vdW-DF2 run on Ti4Ni5Ag3Al4 (P-43m) (remark: doubtful) finished: mixing energy relative to TiAg2Al and TiNi2Al in the Fm-3m structure = 58.22 meV per atom